According to TASK, In-on-Hf substitutional defect near the amorphous HfO2/amorphous In2O3 heterointerface (z = 5.4 Å into a-HfO2 (z = 0 at interface 1), bonding neighbors: 7 O) (remark: one site in one model; shallow levels aren't counted; includes a wider rearrangement of the stack) has a q(EF = E_VBM), a-In2O3 of 1 e and a stable charge state with the Fermi level at the conduction band minimum of a-In2O3 of -1 e.